Computed values

MACE-MPA-0 (machine-learned potential) predicts that Ru₄IrPtNi₂Al₈ (Fmm2) has a formation enthalpy of -0.78 eV per atom. SG4 gives Ir3AgCu4 (Pmm2) a formation enthalpy of 0.18 eV per atom. r2SCAN meta-GGA gives Rb₂PdBrCl₂I (Amm2) a formation enthalpy of -1.49 eV per atom. WC predicts that Hg4S3Se (P3m1) (remark: doubtful: it includes the strain energy of another functional's geometry) has a formation enthalpy of -0.20 eV per atom.